bare (0001) face of ruthenium, reaction Ru(tmm)(CO)3 → C7H5O3Ru* + H* (by C-H scission; Ru(tmm)(CO)3 = tricarbonyl(trimethylenemethane)ruthenium) at a full inhibitor layer of HCOOH (bound by HCOOH → CHO2* + ½ H2; 7.6 per nm²), cell footprint 1.57 nm² / r2SCAN+rVV10 (remark: an unconfirmed saddle; the inhibitors move aside, over an unknown barrier) / transition-state C–H distance (reacting atoms) 1.60 angstrom / transition-state H–Ru distance (reacting atoms) 2.42 angstrom / transition-state C–Ru distance (reacting atoms) 1.98 angstrom
bare (110) face of tungsten, reaction Hf(NEtMe)4 → C12H31HfN4* + H* (by C-H scission; Hf(NEtMe)4 = tetrakis(ethylmethylamido)hafnium) at a full inhibitor layer of butanal (bound by butanal → C4H7O* + ½ H2; 4.0 per nm²), less one molecule per cell,, cell footprint 1.48 nm² / r2SCAN+rVV10 / transition-state C–H distance (reacting atoms) 1.71 angstrom / transition-state H–W distance (reacting atoms) 2.00 angstrom / transition-state C–W distance (reacting atoms) 3.23 angstrom
bare Cu(111), reaction RuCp2 → C10H9Ru* + H* (by C-H scission; RuCp2 = bis(cyclopentadienyl)ruthenium) at a full inhibitor layer of 3-hexyne (bound by hexyne → C6H9* + ½ H2; 2.7 per nm²), 1.48 nm² cell / r2SCAN+rVV10 (remark: an unconfirmed saddle; the inhibitors move aside, over an unknown barrier) / transition-state C–H distance (reacting atoms) 1.75 angstrom / transition-state H–Cu distance (reacting atoms) 1.55 angstrom / transition-state C–Cu distance (reacting atoms) 2.07 angstrom
bare (0001) face of cobalt, reaction Ru(EtCp)2 → C14H17Ru* + H* (by C-H scission; Ru(EtCp)2 = bis(ethylcyclopentadienyl)ruthenium) at a full inhibitor layer of bis(dimethylamino)dimethylsilane (bound by SiMe2(NMe2)2 → SiC6H17N2* + ½ H2; 0.7 per nm²), cell footprint 1.47 nm² / r2SCAN+rVV10 (remark: the inhibitors move aside, over an unknown barrier) / transition-state C–H distance (reacting atoms) 1.55 angstrom / transition-state H–Co distance (reacting atoms) 1.53 angstrom / transition-state C–Co distance (reacting atoms) 1.95 angstrom
bare (110) face of molybdenum, reaction MoO2(acac)2 → C10H13MoO6* + H* (by C-H scission; MoO2(acac)2 = bis(acetylacetonato)dioxomolybdenum) at a full inhibitor layer of butanethiol (bound by BuSH → C4H9S* + ½ H2; 5.9 per nm²), less one molecule per cell,, cell footprint 1.54 nm² / r2SCAN+rVV10 (remark: an unconfirmed saddle) / transition-state C–H distance (reacting atoms) 1.58 angstrom / transition-state H–Mo distance (reacting atoms) 2.13 angstrom / transition-state C–Mo distance (reacting atoms) 3.02 angstrom
bare (111) face of platinum, reaction Ru(tmm)(CO)3 → C7H5O3Ru* + H* (by C-H scission; Ru(tmm)(CO)3 = tricarbonyl(trimethylenemethane)ruthenium) at a full inhibitor layer of acetylacetone (enol) (bound by Hacac → C5H7O2* + ½ H2; 2.4 per nm²), cell footprint 1.67 nm² / r2SCAN+rVV10 / transition-state C–H distance (reacting atoms) 1.55 angstrom / transition-state H–Pt distance (reacting atoms) 1.66 angstrom / transition-state C–Pt distance (reacting atoms) 2.09 angstrom